h-boron nitride [P6₃/mmc, hexagonal], N_{B}–B_{N}, at the measured lattice, charge -1, spin 1/2, about C1 symmetry, nucleus: B with 2 N at 1.38 to 1.47 Å and 1 B at 1.60 Å, 1.6 Å from the atom with the most spin
functional: DFT-HSE06
remark: this charge is never the stable one; in a test radical the isotropic part was over 25% off the all-electron value
¹¹B isotropic HFCC: -5.18 MHz
axial part b of the boron-11 hyperfine tensor (where A∥ = a + 2b): 16.5 MHz